We ran BEEF-vdW on rev-vdW-DF2 geometries on an ordered monolayer of the carboxylic acid C11H5F17O2 (R-COOH → RCOO* + H*, R = 1H,1H,2H,2H-perfluorodecyl, H* on a surface anion) on bare GaN(10-10) (remark: not checked against measurements; a small difference, which magnifies errors) and found that its reaction energy per added molecule (on going from 2.03 to 2.43 per nm², negative if favourable) is -4.6 eV and its reaction energy per added molecule (on going from 2.43 to 3.04 per nm², negative if favourable) is -4.8 eV.

When an ordered monolayer of the phosphonic acid C11H25O3P (R-PO(OH)2 → RPO3H* + ½ H2, R = undecyl) on clean RuAl(110) surface is calculated with rev-vdW-DF2 (remark: not checked against measurements; r2SCAN+rVV10's magnetism here may be an artefact; a small difference, which magnifies errors), the reaction energy per added molecule (on going from 3.19 to 3.99 per nm², negative if favourable) is -2.5 eV.

When an ordered monolayer of the amine C8H19N (R-NH2 → RNH2*, R = octyl) on bare θ-TaN(0001), ending in Ta is calculated with optB88-vdW on rev-vdW-DF2 geometries (remark: not checked against measurements; the uncoated surface has a lower, rebuilt form; a small difference, which magnifies errors), the reaction energy per added molecule (on going from 3.84 to 4.48 per nm², negative if favourable) is -1.7 eV and the reaction energy per added molecule (on going from 4.48 to 5.38 per nm², negative if favourable) is -1.3 eV.

When an ordered monolayer of the alkyne C8H6 (Ge-H* + R-C≡CH → Ge-CH=CHR*, R = phenyl) on Ge(111), with one H on each top Ge atom is calculated with BEEF-vdW on rev-vdW-DF2 geometries (remark: not checked against measurements; a small difference, which magnifies errors), the reaction energy per added molecule (on going from 3.61 to 4.81 per nm², negative if favourable) is -1.3 eV.

When an ordered monolayer of the phosphonic acid C18H39O3P (R-PO(OH)2 → RPO3H* + ½ H2, R = octadecyl) on Nb(110) (clean surface) is calculated with rev-vdW-DF2 (remark: not checked against measurements; a small difference, which magnifies errors), the reaction energy per added molecule (on going from 3.72 to 4.34 per nm², negative if favourable) is -3.8 eV and the reaction energy per added molecule (on going from 4.34 to 5.21 per nm², negative if favourable) is -4.5 eV.

When an ordered monolayer of the thiol C6H6S (R-SH → RS* + H*, R = phenyl, H* on a surface anion) on TiO2 (anatase, (101) surface, no adsorbates) is calculated with BEEF-vdW on rev-vdW-DF2 geometries (remark: not checked against measurements; a small difference, which magnifies errors; at one density or more, not every molecule is bonded to the surface; at one density or more, protons moved, so the layer isn't quite the equation's product), the reaction energy per added molecule (on going from 3.45 to 5.17 per nm², negative if favourable) is 0.2 eV.

We ran optB88-vdW on rev-vdW-DF2 geometries on an ordered monolayer of the thiol C10H5F17S (R-SH → RS* + H*, R = 1H,1H,2H,2H-perfluorodecyl, H* on a surface anion) on bare AlN(10-10) (remark: not checked against measurements; a small difference, which magnifies errors; at one density or more, a packing with broken molecules is lower, so the layer may not last) and found that its reaction energy per added molecule (on going from 2.16 to 2.59 per nm², negative if favourable) is -3.3 eV and its reaction energy per added molecule (on going from 2.59 to 3.24 per nm², negative if favourable) is -4.9 eV.

We ran optB88-vdW on rev-vdW-DF2 geometries on an ordered monolayer of the carboxylic acid C8H8O2 (R-COOH → RCOO* + ½ H2, R = benzyl) on Co(0001) (clean surface) (remark: not checked against measurements; a small difference, which magnifies errors) and found that its reaction energy per added molecule (on going from 3.17 to 3.81 per nm², negative if favourable) is -2.2 eV and its reaction energy per added molecule (on going from 3.81 to 4.76 per nm², negative if favourable) is -1.3 eV.

When an ordered monolayer of the carboxylic acid C13H26O2 (R-COOH → RCOO* + ½ H2, R = dodecyl) on bare Re(0001) is calculated with BEEF-vdW on rev-vdW-DF2 geometries (remark: not checked against measurements; a small difference, which magnifies errors), the reaction energy per added molecule (on going from 3.81 to 4.36 per nm², negative if favourable) is -2.0 eV and the reaction energy per added molecule (on going from 4.36 to 5.08 per nm², negative if favourable) is -0.7 eV.

We ran BEEF-vdW on rev-vdW-DF2 geometries on an ordered monolayer of the carboxylic acid C12H22O2 (R-COOH → RCOO* + ½ H2, R = undec-10-enyl) on Rh(111) (clean surface) (remark: not checked against measurements; a small difference, which magnifies errors) and found that its reaction energy per added molecule (on going from 4.02 to 4.60 per nm², negative if favourable) is -0.3 eV and its reaction energy per added molecule (on going from 4.60 to 5.36 per nm², negative if favourable) is -1.9 eV.

When an ordered monolayer of the carboxylic acid C12H25NO2 (R-COOH → RCOO* + ½ H2, R = 11-aminoundecyl) on clean NiAl(110) surface is calculated with rev-vdW-DF2 (remark: not checked against measurements; a small difference, which magnifies errors), the reaction energy per added molecule (on going from 3.46 to 4.33 per nm², negative if favourable) is -3.0 eV.

We ran r2SCAN+rVV10 on rev-vdW-DF2 geometries on an ordered monolayer of the alcohol C10H5F17O (R-OH → RO* + H*, R = 1H,1H,2H,2H-perfluorodecyl, H* on a surface anion) on pristine (001) facet of monoclinic-phase ZrO2 (remark: not checked against measurements; the surface may rebuild to a lower form; a small difference, which magnifies errors) and found that its reaction energy per added molecule (on going from 2.48 to 3.73 per nm², negative if favourable) is -2.5 eV.

When an ordered monolayer of the carboxylic acid C13H26O2 (R-COOH → RCOO* + ½ H2, R = dodecyl) on bare Ti(0001) is calculated with r2SCAN+rVV10 on rev-vdW-DF2 geometries (remark: not checked against measurements; r2SCAN+rVV10's magnetism here may be an artefact; a small difference, which magnifies errors; at one density or more, a carboxylate has bent over, and binds through its carbon too; at one density or more, without spin, though the layer may be magnetic), the reaction energy per added molecule (on going from 3.85 to 4.49 per nm², negative if favourable) is -6.4 eV and the reaction energy per added molecule (on going from 4.49 to 5.39 per nm², negative if favourable) is -4.1 eV.

When an ordered monolayer of the carboxylic acid C13H23F3O2 (R-COOH → RCOO* + ½ H2, R = 12,12,12-trifluorododecyl) on Ni(111) (clean surface) is calculated with rev-vdW-DF2 (remark: not checked against measurements; a small difference, which magnifies errors), the reaction energy per added molecule (on going from 3.21 to 3.85 per nm², negative if favourable) is -1.7 eV and the reaction energy per added molecule (on going from 3.85 to 4.81 per nm², negative if favourable) is -1.8 eV.

When an ordered monolayer of the alcohol C8H18O (R-OH → RO* + ½ H2, R = octyl) on Ir(111) (clean surface) is calculated with BEEF-vdW on rev-vdW-DF2 geometries (remark: not checked against measurements; a thicker slab probably binds a little more strongly; a small difference, which magnifies errors), the reaction energy per added molecule (on going from 3.93 to 4.49 per nm², negative if favourable) is -0.4 eV and the reaction energy per added molecule (on going from 4.49 to 5.24 per nm², negative if favourable) is 0.8 eV.